First-principles data

silanol-terminated SiO2 (α-cristobalite, (101) face) with 4.9 single ≡Si–OH sites per nm², surface O atom (bonded to Si, and to Hf of the adsorbate; 0.1 Å above the adsorbate-free surface's top heavy atom) beside the adsorbed product of the step O-Hf(MeCp)2(OMe)* + H2O → O-Hf(MeCp)2(OH)* + MeOH (earlier: Hf(MeCp)2Me(OMe) binds at O-H and loses Me as CH4), areal coverage of 0.61 per square nanometer | r2SCAN ΔSCF on r2SCAN+rVV10 geometries (remark: its lab check passed, but had no case like this; the product may have lower forms) | O 1s core-electron binding energy (CEBE) from the adsorbate-free substrate's vacuum level on a scale anchored to one measured line: 536.47 eV | O 1s BE shift from the substrate signal: -1.51 eV | O 1s BE shift from the substrate line (initial-state part only): -0.76 eV | final-state contribution to the O 1s core-level shift relative to the substrate peak: -0.75 eV